baddeleyite-type hafnia, Sc_Hf-Liᵢ complex, charge +1, spin 1/2, about C1 symmetry, nucleus: Sc with 7 O at 2.04 to 2.27 Å and 1 Li at 2.43 Å, part of the defect, 2.19 Å from the atom with the most spin by HSE06 hybrid DFT (remark: transition-metal guests' couplings missed their lab check) → ⁴⁵Sc hyperfine tensor eigenvalue closest to zero -8.71 MHz, principal ⁴⁵Sc hyperfine coupling constant (second largest in magnitude) -10.1 MHz, principal ⁴⁵Sc hyperfine coupling constant (largest in magnitude) -10.5 MHz, core contribution to the ⁴⁵Sc Fermi contact term 1.57 MHz
wurtzite gallium nitride, Cd_Ga-Sc_Ga complex, charge 0, spin 1/2, about Cs symmetry, nucleus: Sc with 4 N at 2.04 to 2.07 Å, part of the defect, 5.2 Å from the atom with the most spin by HSE06 hybrid DFT (remark: transition-metal guests' couplings missed their lab check) → ⁴⁵Sc hyperfine tensor eigenvalue closest to zero 4.66 MHz, principal ⁴⁵Sc hyperfine coupling constant (second largest in magnitude) 4.98 MHz, principal ⁴⁵Sc hyperfine coupling constant (largest in magnitude) 10.5 MHz, core contribution to the ⁴⁵Sc Fermi contact term -0.62 MHz